Calculated properties

Na2AgCuCl5 in Cmc2_1 by r2SCAN+U => states at the Fermi level per eV per atom of its element (Ag 4d) 0.61, states at the Fermi level per eV per atom of its element (Cu 3d) 1.21, states at the Fermi level per eV per atom of its element (Cl 3p) 0.30